α-Al₂O₃ (space group R3̄c), carbon–yttrium defect pair (C_O–Y_Al), charge 0, spin 1, about C1 symmetry, nucleus: Y with 5 O at 2.06 to 2.33 Å and 1 C at 2.35 Å, part of the defect, 2.35 Å from the atom with the most spin; PBEsol on HSE06 geometries; spin-up minus spin-down electron count in the atom's Voronoi cell 0.074 electrons
Er-doped polar orthorhombic Hf₀.₅Zr₀.₅O₂ (Pca2₁) with Er on 6.25% of cation sites and charge-compensating vacancies on 1.56% of O sites, (001) film, 0% biaxial strain, Hf₁₅Zr₁₅Er₂O₆₃ SQS cell, homogeneous polarization switching with polar and spacer layers interchanged; r²SCAN+rVV10; mean displacement of the anion sublattice relative to the cation sublattice 0.535 Å; average dynamical charge per anion along the switching path -1.96 e
clean monoclinic HfO₂(001) slab, surface Hf atom (bonded to 5 O, and to N of the adsorbate; 0.6 Å below the adsorbate-free surface's top heavy atom; one of 2 alike) beside intact adsorbed Hf(NMe2)4, θ = 0.95 nm⁻²; r²SCAN on r²SCAN+rVV10 geometries (remark: the surface is metastable, as it has a lower form; partly dissociated, with a bond stretched by over 18%; includes a rearrangement of the slab); Hf Bader charge (ground state) 2.59 e; Bader charge of Hf with the core hole (hole charge included) 2.72 e; spread of initial-state Hf 4f7/2 binding-energy shifts over like sites (maximum minus minimum) 0.23 eV
hydroxyl-terminated monoclinic-phase ZrO₂(001) carrying 7.5 bridging OH groups per nm², after 3.7 OH groups per nm² were each replaced by one F, periodic surface cell, 1.07 nm² in area; r²SCAN+rVV10; VBM of the upper half of the slab vs. vacuum -7.85 eV; LUMO level of the upper half of the slab relative to vacuum -3.42 eV
gaseous SnMe(NMe2)2, name: bis(dimethylamido)(methyl)tin; binary-encounter-Bethe (BEB) theory on Hartree-Fock orbitals with an ωB97M-V threshold (remark: this method missed its lab check; its ionization threshold is unsure); peak total electron-impact ionisation cross-section 22.6 Å²
ZnF₂(110) with one added ZnF₂ unit, ligand transfer F* + SiHCl(CH3)2 → Cl* + SiHF(CH3)2, which hands Cl to the added Zn atom (originally bonded to 5 F), periodic surface cell, 1.65 nm² in area; r²SCAN+rVV10 (remark: not checked against measurements); adsorption energy E_ads prior to reaction, with negative values for exothermic adsorption -1.09 eV; final-state energy before desorption, relative to the separated reactants -1.50 eV; reaction energy with the surface in its lowest-energy configuration found, separated reactants to separated products -0.80 eV
clean InN(112̄0) surface, reaction C3H8(g) → CH(CH3)2* + H* (dissociative adsorption; CH(CH3)2 goes to the In atom and H to the N atom) at two bonded surface atoms (bare In and bare N), slab model with a 1.40 nm² lateral cell; r²SCAN+rVV10 (remark: the saddle covers only part of the step); R(C-In) in the transition-state geometry, new bond 3.67 Å; R(H-N) in the transition-state geometry, new bond 1.33 Å; TS bond length of the C–H bond that is cleaved 1.47 Å; minimum possible magnitude of the imaginary frequency at the saddle point 1453 cm-1
clean titanium (0001) surface, ordered monolayer of the carboxylic acid C9H18O2 (R-COOH → RCOO* + ½ H2, R = octyl), coverage 5.39 molecules nm⁻², 2 per surface cell; rev-vdW-DF2 (remark: r2SCAN+rVV10's magnetism here may be an artefact; a carboxylate has bent over, and binds through its carbon too; without spin, though the layer may be magnetic); gauche defect count of the molecular tails 0 per cell; average number of bonds between adsorbate and surface, N_b 9 per molecule; average distance from the adsorbate's O to the surface Ti atoms it is bonded to 2.12 Å; average distance from the adsorbate's C to the surface Ti atoms it is bonded to 2.39 Å
reaction CH3OH* → CH3* + OH* on Ir(211) precovered with 1.6 hfac per nm², 1.82 nm² cell, hfac: hexafluoroacetylacetonate; harmonic transition-state theory on r²SCAN+rVV10//rev-vdW-DF2 (remark: the same calculation in rev-vdW-DF2 missed its lab check on clean surfaces' barriers; any barrier to entering the layer is left out); common logarithm of the reaction probability per surface collision from the gas phase at 300 °C, layer blocking not included -2.6
W(NtBu)2(NMe2)2 adsorbed on α-cristobalite SiO2(101) with 4.9 F per nm², coverage 0.61 per nm², intact; r²SCAN+rVV10 (remark: not checked against measurements); energy of adsorption, negative when adsorption is favorable -0.69 eV
bare W(110) surface, C atom (in CO; bonded to O, and to 4 W of the surface) of the adsorbed product of the step Co(C5H5)(CO)* → Co(C5H5)* + CO* (earlier: CoCp(CO)2 dissociates at its bond to CO), θ = 0.88 nm⁻²; r²SCAN ΔSCF on r²SCAN+rVV10 geometries (remark: its lab check passed, but had no case like this; the product may have lower forms); C 1s BE (vs. E_F, one-point calibration to experiment) 284.72 eV
reaction RhCl(PF₃)₂* + Al* → Rh(PF₃)₂* + AlCl* on Rh(211) precovered with 5.6 Al per nm², slab area 1.78 × 10⁻¹⁴ cm² per cell; r²SCAN+rVV10//rev-vdW-DF2 (remark: the same calculation in rev-vdW-DF2 missed its lab check on clean surfaces' barriers; an adsorbed state may be short-lived; it may split as it lands; the slab's lower magnetic state isn't used); E_a relative to separately adsorbed reactants 0.03 eV
interstitial B at the coincidence interface of Al-terminated θ-CuAl2(001) with N-terminated WC-type TaN(0001), one solute atom per 1.08 nm², matched at 3:15 surface cells, rotated by 15°, TaN strained by 0.1% and -3.7%; r2SCAN (remark: not checked against measurements; an idealized interface, with no sites tried inside the TaN); ΔE_seg for the preferred segregation site, vs an interstitial site in bulk CuAl₂ (<0 = bound) -0.61 eV
N on O's site near the interface of amorphous HfO2 on amorphous InGa3Zn2O8, 1.9 Å into the amorphous HfO2 from interface 1, at a site bonded to 3 Hf + 1 Zn; r2SCAN (remark: one site in one model; one charge is only metastable; includes a wider rearrangement of the stack; not converged with the cell's size; the same calculation in HSE06 missed its lab check); Fermi level above the amorphous InGa₃Zn₂O₈ VBM at which charge states +4 and +3 have equal formation energy 2.18 eV; Fermi level above the amorphous InGa₃Zn₂O₈ VBM at which charge states +4 and -1 have equal formation energy 1.84 eV; Fermi level above the amorphous InGa₃Zn₂O₈ VBM at which charge states +3 and +2 have equal formation energy 2.32 eV
the reaction Al(CH3)2ClF* → Al(CH3)ClF* + CH3* on Al/Ru-terminated RuAl(110); r²SCAN+rVV10//rev-vdW-DF2 (remark: this method puts whole depositions too far uphill; an adsorbate has partly split; the slab's lower magnetic state isn't used); energy of reaction with all species adsorbed separately -0.63 eV
amorphous InGaZnO₄ with 6.9 OH/nm², band of the bend of OH bonded to Ga and In (mixed with the antisymmetric deformation of SiH3 bonded to O; umbrella of SiH3 bonded to O; the higher in wavenumber of 2 such; one mode per cell) at the reacting site after the step O-H* + SiH3(NiPr2) → O-SiH3* + HNiPr2, computational cell 1.2 nm² in area; rev-vdW-DF2 (remark: not checked against measurements; one small patch, and a learned potential made the glass; the product may have lower forms); out-of-plane IR intensity per cell 21 km/mol
homogeneous gas reaction in which RhCl(CO)₂ and SiF₄ swap ligands to yield RhF(CO)₂ and SiClF₃; r²SCAN-D4//ωB97X-D3(BJ) (remark: not checked against measurements); Δ_rH(298 K) 113.8 kJ/mol
diamond-cubic Ge (space group Fd-3m), C on Ge's site next to a vacancy of Ge, at the measured lattice, charge -3, spin 1/2, about Cs symmetry, nucleus: Ge with 4 Ge at 2.45 to 2.49 Å, 3.54 Å from the atom with the most spin, mean of 2 alike; HSE06 (remark: the isotropic part lacks core polarization); ⁷³Ge Fermi contact hyperfine interaction -15.8 MHz; uniaxial part (A∥ − A_iso)/2 of the Ge-73 hyperfine tensor -2.80 MHz
2H-AlN, sulfur–titanium defect pair (S_N–Ti_Al), ground-state configuration in each charge state; r2SCAN (remark: not checked against measurements); Ω_rel at q = 0 17.2 Å^3; slope of the defect formation energy versus biaxial strain in the (001) plane (tensile positive) for charge state 0 -388 meV/%; formation energy change per unit tensile strain under [100] uniaxial stress, defect charge 0 -138 meV/%
SiH₃N(CH₃)₂(a) → SiH₂N(CH₃)₂(a) + H(a) on Si-terminated TaSi₂(101̄2) predosed to a coverage of 7.9 Cl atoms/nm², slab area 1.53 × 10⁻¹⁴ cm² per cell; harmonic transition-state theory on r²SCAN+rVV10//rev-vdW-DF2 (remark: the same calculation in rev-vdW-DF2 missed its lab check on clean surfaces' barriers; the surface itself rearranges; the layer rearranges into a higher form than its reference, and a lower one may exist; an adsorbed state may be short-lived; it may split as it lands; the layer has a lower arrangement that the search missed; may include a further rebuilding of the surface; may be too fast, as any rise to the separated fragments isn't counted); base-10 logarithm of the forward reaction rate constant in s⁻¹ at 200 °C 13.0; base-10 logarithm of the forward reaction rate constant in s⁻¹ at 300 °C 13.1; base-10 logarithm of the forward reaction rate constant in s⁻¹ at 400 °C 13.1
rock-salt PbSe, lithium at an interstitial site (Liᵢ); r²SCAN+rVV10 with HSE06 band edges (remark: a lower state may be missing; this method missed its lab check); highest stable charge state 1 e; lowest stable net charge 0.00 e
Si-substituted GaAlAs₂ (P-4m2, 12.5% of the Al sublattice, dopant concentration 1.4×10²¹ cm⁻³), non-SOC calculation, ordered alloy host at its undoped r2SCAN lattice constants, periodic neutral impurity array; TASK on r²SCAN geometries (remark: the same calculation in HSE06 missed its lab check); optical mass for the same number of electrons added to the frozen bands of the undoped host 0.382 m0; unscreened plasma energy E_p for an equal density of conduction electrons in the frozen band structure of the undoped crystal 2.22 eV
a-InGaZnO (In:Ga:Zn = 3:2:1), O atom (bonded to 2 In and 1 Ga; 2.87 Å from the defect) at an O vacancy holding two H (charge 0; as two H on metals; the missing O was bonded to 2 In, 1 Ga and 1 Zn; nearest metals Zn at 1.7 Å, Ga at 2.0 Å, In at 2.8 Å, In at 2.8 Å and In at 3.2 Å); HSE06 on r²SCAN geometries (remark: such values missed their lab check; a learned potential made the glass; includes a lasting rearrangement of the glass); C_Q(¹⁷O) 3.81 MHz
cubic Y2O3 (space group Ia-3), F on O's site next to Zr on Y's site, charge 0, on the Y site with 6 O at 2.25 to 2.33 Å, atom: O with 1 Zr at 2.07 Å and 3 Y at 2.28 to 2.35 Å, 2.1 Å from the defect; r2SCAN; net Bader charge on O in the ground state -1.45 e; Δq_Bader(O) relative to the pristine bulk 0.02 e